Formula	Space group	Case	Functional	ΔE_f [eV]
Sm2TeTl	R-3m	neutral Va_Tl center, in the thallium-rich limit	r2SCAN+rVV10	1.85
CaTa2N4	Cmcm	neutral N vacancy, N-rich	DFT-r2SCAN	1.41
As4BeCdGe2	I-4	neutral Va_Cd center, in the cadmium-rich limit	DFT-r2SCAN	2.09
N3Sc2Th	P-3m1	neutral Va_N center, in the nitrogen-rich limit	DFT-r2SCAN	3.47